First-principles data

Sr2ZnGa (P21/m) by DFT-r2SCAN → Ga quadrupolar coupling magnitude 16.7 MHz, highest ν_NQR(Ga) 9.60 MHz